Computed values

ordered Mg0.2Zn0.8Te in I-4, no. 82, wavelength: 213, thickness: 1200, diameter: 40, bias: 3, gap: HSE06, bands: semilocal; AMSET (on r²SCAN's bands); mobility of electrons in the photodiode 473.4 cm²/(V s); mobility of holes in the photodiode 58.7 cm²/(V s)
InSiTe3 in P-31m, no. 162; AMSET (on HSE06's bands); mobility of electrons in the photodiode 96.1 cm²/(V s); mobility of holes in the photodiode 146.8 cm²/(V s)
Li8GeO6 in P6_3cm, no. 185; AMSET (on r²SCAN's bands); mobility of electrons in the photodiode 68.9 cm²/(V s); mobility of holes in the photodiode 2.1 cm²/(V s)
CaTeO3 in P2_1, no. 4; AMSET (on r²SCAN's bands); mobility of electrons in the photodiode 1.7 cm²/(V s); mobility of holes in the photodiode 0.7 cm²/(V s)
rhombohedral Al4C3 in R-3m, no. 166; AMSET (on r²SCAN's bands); mobility of electrons in the photodiode 376.0 cm²/(V s); mobility of holes in the photodiode 36.2 cm²/(V s)
delafossite CuScO2 in R-3m, no. 166; AMSET (on r²SCAN's bands); mobility of electrons in the photodiode 74.3 cm²/(V s); mobility of holes in the photodiode 11.9 cm²/(V s)
BaSiO3 in P212121, wavelength: 184, thickness: 2000, diameter: 50, bias: 3, gap: HSE06, bands: semilocal; AMSET (on r²SCAN's bands); mobility of electrons in the photodiode 14.9 cm²/(V s); mobility of holes in the photodiode 0.4 cm²/(V s)
BaMgTe2O7 in Ama2; AMSET (on r²SCAN's bands); mobility of electrons in the photodiode 7.9 cm²/(V s); mobility of holes in the photodiode 2.8 cm²/(V s)
Mg2In2Se5 in P-3m1, no. 164, wavelength: 670, thickness: 2000, diameter: 20, bias: 3, gap: HSE06, bands: semilocal, shift: 0.52; AMSET (on r²SCAN's bands) (remark: with an input set by hand); mobility of electrons in the photodiode 205.8 cm²/(V s); mobility of holes in the photodiode 11.5 cm²/(V s)
Ba2ZnO3 in C2/c, no. 15; AMSET (on r²SCAN's bands); mobility of electrons in the photodiode 46.6 cm²/(V s); mobility of holes in the photodiode 2.3 cm²/(V s)
La3AsS6 in Cmc2_1, no. 36; AMSET (on r²SCAN's bands); mobility of electrons in the photodiode 5.4 cm²/(V s); mobility of holes in the photodiode 7.4 cm²/(V s)
CaB2C2 in I4/mcm, no. 140; AMSET (on r²SCAN's bands); mobility of electrons in the photodiode 216.0 cm²/(V s); mobility of holes in the photodiode 225.6 cm²/(V s)
Sm2Si2O7 in P2_1/c, no. 14, wavelength: 193, thickness: 2000, diameter: 50, bias: 3, gap: HSE06, bands: semilocal, electron mobility: 19; a device simulation on DFT inputs (remark: with an input set by hand); mobility of electrons in the photodiode 19.0 cm²/(V s)
Ba2P2Se6 in P2_1/c, no. 14; AMSET (on r²SCAN's bands); mobility of electrons in the photodiode 4.9 cm²/(V s); mobility of holes in the photodiode 2.7 cm²/(V s)
PbFCl-type LaSeF in P4/nmm, wavelength: 193, thickness: 2000, diameter: 50, bias: 3, gap: HSE06, bands: semilocal; AMSET (on r²SCAN's bands); mobility of electrons in the photodiode 31.6 cm²/(V s); mobility of holes in the photodiode 14.4 cm²/(V s)
GeSiSe3 in C2/m, no. 12; AMSET (on HSE06's bands); mobility of electrons in the photodiode 107.2 cm²/(V s); mobility of holes in the photodiode 20.9 cm²/(V s)